Computed values

monoclinic ZnInGaTe2Se2 (space group C2) | r²SCAN and r²SCAN+rVV10 | refractive index for light polarized along the b axis: 2.763 | refractive index for light polarized at θ = 23° from z and φ = 180° from x: 2.795 | refractive index for light polarized at θ = 67° from z and φ = 0° from x: 2.818
hexagonal ordered W0.75Mo0.25S2 (space group P-6m2) | r2SCAN meta-GGA | refractive index n⊥ for polarisation normal to c: 3.682 | n (E ∥ c): 2.349
triclinic SrAsO3 (space group P1) | r2SCAN meta-GGA | refractive index for light polarized at θ = 89° from z and φ = −144° from x: 1.699 | refractive index for light polarized at θ = 64° from z and φ = −53° from x: 1.739 | refractive index for light polarized at θ = 26° from z and φ = 125° from x: 1.751
orthorhombic silicon monotelluride (space group Cmc21) | r²SCAN and r²SCAN+rVV10 | refractive index na (E ∥ a): 3.458 | refractive index for light polarized along the b axis: 2.995 | n (E ∥ c): 3.333
Cu4TiTe4 (space group I-42m) | r2SCAN meta-GGA | refractive index n⊥ for polarisation normal to c: 3.423 | n (E ∥ c): 3.479
monoclinic Na4MgGe2Se6 (space group C2) | r2SCAN meta-GGA | refractive index for light polarized at θ = 14° from z and φ = 0° from x: 2.181 | refractive index for light polarized at θ = 76° from z and φ = 180° from x: 2.255 | refractive index for light polarized along the b axis: 2.328
monoclinic Se2O2F2 (space group C2) | r2SCAN meta-GGA | refractive index for light polarized at θ = 8° from z and φ = 180° from x: 1.838 | refractive index for light polarized along the b axis: 1.893 | refractive index for light polarized at θ = 82° from z and φ = 0° from x: 2.280
tetragonal Ca4BiAsO (space group I4mm) | r2SCAN meta-GGA | refractive index n⊥ for polarisation normal to c: 2.803 | n (E ∥ c): 2.711
tetragonal ordered Cd0.5Zn0.5Te (space group P-4m2) | r2SCAN meta-GGA | refractive index n⊥ for polarisation normal to c: 2.773 | n (E ∥ c): 2.781
monoclinic Li2SnSe3 (space group Cc) | r²SCAN and r²SCAN+rVV10 | refractive index for light polarized at θ = 66° from z and φ = 0° from x: 2.226 | refractive index for light polarized along the b axis: 2.279 | refractive index for light polarized at θ = 24° from z and φ = 180° from x: 2.337
triclinic ordered Hf0.875Zr0.125O2 (space group P1) | r2SCAN meta-GGA | refractive index for light polarized at θ = 1° from z and φ = 85° from x: 2.158 | refractive index for light polarized at θ = 90° from z and φ = −44° from x: 2.164 | refractive index for light polarized at θ = 89° from z and φ = −134° from x: 2.212
hexagonal Sm3WO6(BO3) (space group P63) | r2SCAN meta-GGA | refractive index n⊥ for polarisation normal to c: 2.029 | n (E ∥ c): 2.052
monoclinic niobium dioxyfluoride (space group Cc) | r2SCAN meta-GGA | refractive index for light polarized along the b axis: 1.875 | n (E ∥ c): 2.084 | refractive index for light polarized at θ = 54° from z and φ = 0° from x: 2.217
tetragonal AgPN2 (space group I-42d) | r2SCAN meta-GGA | refractive index n⊥ for polarisation normal to c: 2.367 | n (E ∥ c): 2.310
triclinic SbPS (space group P1) | r²SCAN and r²SCAN+rVV10 | refractive index for light polarized at θ = 63° from z and φ = 64° from x: 2.901 | refractive index for light polarized at θ = 55° from z and φ = 175° from x: 3.101 | refractive index for light polarized at θ = 47° from z and φ = −55° from x: 3.256
tetragonal Ba4SnTe5 (space group I4) | r²SCAN and r²SCAN+rVV10 | refractive index n⊥ for polarisation normal to c: 2.588 | n (E ∥ c): 2.524